Computed values

| Crystal | Method | Lattice constant a [Å] | Lattice parameter c [Å] | D_calc [g/cc] | Average distance from each atom to its closest neighbor [Å] | expt. |
|---|---|---|---|---|---|---|
| hexagonal lanthanum trichloride | PBE | 7.602 | 4.380 | 3.716 | 2.961 | a = 7.483, c = 4.375 Å, density = 3.84 g/cm³ (given as specific gravity) |